DFT results

r2SCAN ΔSCF on r2SCAN+rVV10 geometries predicts that an N atom (in C2H6N; bonded to 2 C, and to Al of the surface) of the adsorbed product of the step Hf(NMe2)4 → Hf(NMe2)3* + NMe2* on pristine AlN(101̄0) (coverage 1.08 per nm²) (remark: its lab check passed, but had no case like this; the product may have lower forms) has a core-level N 1s binding energy (from the vacuum level of the adsorbate-free surface, calibrated to one measured line) of 402.75 eV, a core-level N 1s binding-energy shift (relative to the substrate's own line) of 1.64 eV, an initial-state part of the N 1s shift (relative to the substrate's own line) of 1.21 eV and a final-state (screening) part of the N 1s shift (relative to the substrate's own line) of 0.43 eV.
DFT-r2SCAN gives the asymmetric 53° grain boundary (12 -10 -2 3)/(-4 -6 10 13) in hcp Ru (remark: not checked against measurements) a grain boundary energy of 2.04 J/m².
DFT-HSE06 predicts that interstitial oxygen in a monoclinic HfO₂(010) stack between TiN(001) electrodes (2.3 Å inside the electrode from interface 1, 9.4×10¹³ per cm²) (remark: one site in one model; the defect moves or rebonds away from this site) has a Bader charge of the O atom of -1.43 e.
ωB97M-V//ωB97X-D3(BJ) predicts that the gas-phase dissociation SiH3(CH2Ph)⁺ → SiH2(CH2Ph)⁺ (rearranged) + H (remark: not checked against measurements) has a dissociation energy at 0 K of 1.89 eV.
DFT-r2SCAN predicts that an O atom (bonded to 1 Ga and 2 Zn at 1.87 to 1.93 Å) in amorphous GaZnO_x (Ga/Zn = 2/1) (defect-free, quenched sample 2) (remark: such values missed their lab check; a learned potential made the glass) has a quadrupole coupling C_Q of ¹⁷O of 4.71 MHz and a field-gradient asymmetry η of 0.70.
dielectric-dependent range-separated hybrid r2SCAN gives Y atom occupying the N lattice site of a freestanding h-BN single layer (remark: the same atoms are lower as another defect; such values missed their lab check) a transition level above valence band (+1/0) of 3.48 eV, a transition level relative to the vacuum level (+1/0) of -4.36 eV, a transition level above valence band (0/-1) of 5.78 eV and a transition level relative to the vacuum level (0/-1) of -2.06 eV.
RPBE//rev-vdW-DF2 predicts that the surface reaction MoO₂Cl₂_ads → MoOCl₂_ads + O_ads on Mo(110) with 10.7 × 10¹⁴ cm⁻² of preadsorbed H (1.12 nm² cell) (remark: the layer rearranges into a higher form than its reference, and a lower one may exist) has an energy of the transition state relative to the gas-phase reactant of -1.73 eV and an energy of the transition state less that on the clean surface, both relative to the gas of 1.08 eV.
HSE06 (partly with r2SCAN force constants) + T-matrix and Boltzmann transport gives a vacant Al lattice site in zinc-blende AlP (charge -3, no free-carrier scattering, 1e20 defects/cm³) (remark: the same calculation in r2SCAN missed its lab check on dopants that give free carriers; the defect's scattering is probably a little low; the change in the bonds probably reaches beyond the atoms calculated; a lower structure may have been missed; this charge state may not be the stable one) a lattice thermal conductivity at 300 K (free paths limited by boundaries to 20 nm) of 9.53 W/(m K), a lattice thermal conductivity at 300 K (free paths limited by boundaries to 100 nm) of 17.2 W/(m K) and a lattice thermal conductivity at 300 K (free paths limited by boundaries to 1000 nm) of 28.1 W/(m K).
CCSD(T)//ωB97X-D3(BJ) gives the gas-phase dissociative electron attachment e⁻ + SnH2Ph → SnH2⁻ + Ph (remark: not checked against measurements) a thermochemical threshold energy at 0 K of 1.02 eV.
LDA on r2SCAN geometries predicts that the four-layer cubic inclusion on (0001) in Ti (space group #194) (both faces together) (remark: not checked against measurements) has a fault energy of 562 mJ/m².
r2SCAN+rVV10//rev-vdW-DF2 gives CH₂OH(ads) → CH₂(ads) + OH(ads) on mixed-terminated (Co/Si) CoSi(100) (remark: the same calculation in rev-vdW-DF2 missed its lab check; the slab's lower magnetic state isn't used) an activation barrier from the adsorbed reactant of 0.20 eV.
HSE06 on r2SCAN+rVV10 geometries predicts that antipolar orthorhombic (Pbca) ZrO2 with Gd on 3.12% of the cation sites, Ga on 3.12% of the cation sites and compensating vacancies on 1.56% of the O sites (stress-free, one quasi-random Zr30GdGaO63 cell) (remark: not checked against measurements; 4f levels left out) has a highest filled level relative to the polar Pca21 phase's (aligned at the anions) of -0.17 eV and a lowest empty level relative to the polar Pca21 phase's (aligned at the anions) of 0.04 eV.
r2SCAN ΔSCF on r2SCAN+rVV10 geometries predicts that an N atom (in C6H14NSi; bonded to 2 C and Si; accepting an H bond from O) of the adsorbed product of the step O-H* + SiMe3(NC4H8) → O-SiMe2(NC4H8)* + CH4 on non-crystalline SiO₂ carrying 4.1 OH per nm² of surface (coverage 0.69 per nm²) (remark: not checked against measurements; one small patch, and a learned potential made the glass; the surface is metastable, as it has a lower form; the product may have lower forms) has a core-level N 1s binding-energy shift (relative to N bonded to 2 C and Si in gaseous SiMe3(NC4H8)) of 0.87 eV, an initial-state part of the N 1s shift (relative to N bonded to 2 C and Si in gaseous SiMe3(NC4H8)) of 1.64 eV and a final-state (screening) part of the N 1s shift (relative to N bonded to 2 C and Si in gaseous SiMe3(NC4H8)) of -0.77 eV.
B2GP-PLYP-D3(BJ)//ωB97X-D3(BJ) predicts that gaseous MoCp(CO)(NO) (name: carbonyl(cyclopentadienyl)(nitrosyl)molybdenum) (remark: not checked against measurements; the double hybrid and the other functionals disagree; spin-contaminated) has a vertical ionization energy of 8.08 eV and an adiabatic ionization energy of 7.91 eV.
r2SCAN ΔSCF on r2SCAN+rVV10 geometries gives a surface Hf atom (bonded to 7 O; 1.6 Å below the adsorbate-free surface's top heavy atom) beside intact adsorbed acetone on (1̄11)-oriented monoclinic HfO₂ after surface hydroxylation (2.3 × 10¹⁴ terminal and 2.3 × 10¹⁴ bridging OH groups/cm²) (coverage 0.76 per nm²) (remark: its lab check passed, but had no case like this; its calibration, in a metal, may not carry over; a bond of the surface opens; less sure for a transition metal in a compound) a core-level Hf 4f7/2 binding energy (from the vacuum level of the adsorbate-free surface, calibrated to one measured line) of 21.61 eV.
rev-vdW-DF2 gives an adlayer of atomic Br on Si-terminated HfSi(210) (axes b < c < a) (1.07 nm² cell) (remark: not checked against measurements) a mean formation energy per adsorbate (0.9 per nm², against Br2(g)) of -2.27 eV, a mean formation energy per adsorbate (1.9 per nm², against Br2(g)) of -2.26 eV, a mean formation energy per adsorbate (2.8 per nm², against Br2(g)) of -2.23 eV, a mean formation energy per adsorbate (3.7 per nm², against Br2(g)) of -2.21 eV, a mean formation energy per adsorbate (5.6 per nm², against Br2(g)) of -2.09 eV and a mean formation energy per adsorbate (6.5 per nm², against Br2(g)) of -2.02 eV.
DFT-r2SCAN predicts that an O vacancy holding one H in amorphous InGaZnO4 (charge 0, with H bonded to Ga at 1.70 Å, In at 1.88 Å, and 2.31 Å from the nearest O) (remark: a learned potential made the glass) has a Bader charge of H of -0.46 e.
r2SCAN+rVV10 gives the reaction Si-N + CH3OH → Si-OCH3 + H-N of one molecule with one Si-N bond in hydrogenated amorphous SiCN with 39 atomic percent hydrogen (simulated as Si₃₆N₂₂C₂₈H₅₄) (at one 1.75 Å bond picked for a low transition state, with the attacked Si bonded to 1 H and 3 N, and the leaving N to 3 Si at angles of 113° and 122° to the bond, in the product) (remark: the glass is a bond-switching model) a Bader charge of the attacked Si of 3.03 e, a Bader charge of the leaving N of -2.00 e, a Bader charge of the molecule's O of -1.40 e and a Bader charge of the transferred H of 0.44 e.
one-shot HSE06 on r2SCAN+rVV10 orbitals and geometries predicts that an M-phase (P21/c) Hf₀.₅Zr₀.₅O₂ (1̄11) film with 5 layers of metal ions and vacuum on both sides (Hf and Zr in alternate planes, with 1 × (O replaced by 2 F) on each face per 44 Å² cell) (remark: not checked against measurements; the k-mesh can miss a band edge) has an ionisation energy (face with the higher vacuum level) of 8.21 eV, an ionisation energy (face with the lower vacuum level) of 8.12 eV, an electron affinity (face with the higher vacuum level) of 2.61 eV, an electron affinity (face with the lower vacuum level) of 2.53 eV and a calculated band gap (counting any surface states) of 5.6 eV.
LAK + Landauer transport predicts that bcc W asymmetric Σ75 (3 4̄ 0)/(2 1̄1 10) GB, 52.2° misorientation, with interstitial C (site ranked 43 of 135 from the most stable by a learned potential, 0.66 solute atoms per nm²) (remark: the same calculation in r2SCAN missed its lab check on pure metals' clean boundaries) has a specific resistance added to the clean boundary's of 0.040 fΩ m², a specific resistance of 2.04 fΩ m², a mean electron reflection probability (incident from the (3 -4 0) grain) of 59.3 %, a mean electron reflection probability (incident from the (2 -11 10) grain) of 59.0 % and a Landauer conductance per area of 0.2895 ×10¹⁵ S/m².
RPBE predicts that the fcc rhodium (111) junction containing 7.1 silicon atoms per square nanometre at the interface (listed from the bottom up, close-packed rows parallel, the two leads aligned) (remark: the same calculation in r2SCAN missed its lab check; an idealized interface; the parted faces rebuild) has a work of separation (at the weakest cut) of 3.19 J/m².
ωB97M-V without VV10//ωB97X-D3(BJ) gives gaseous Pt(C2H4)(CO)2 (name: dicarbonyl(ethylene)platinum) a dipole moment of 0.69 D.
RPBE on r2SCAN+rVV10 geometries gives one sodium atom on an unsupported, defect-free monolayer of 1T-PtS₂ (remark: the same calculation in r2SCAN+rVV10 missed its lab check) a binding energy (at its deepest site, against the free atom, positive if bound) of 1.42 eV and an energy relative to the free atom (at the transition state for passing through) of 3.17 eV.
r2SCAN with spin–orbit coupling + Boltzmann transport with a constant mean free path gives Heusler MgNi₂In (r2SCAN structure) (remark: the same calculation in r2SCAN missed its lab check; the mean Hall coefficient's sign depends on the scattering that is assumed) an ordinary weak-field Hall coefficient at 295 K (negative if electron-like) of 0.083 ×10⁻¹⁰ m³/C.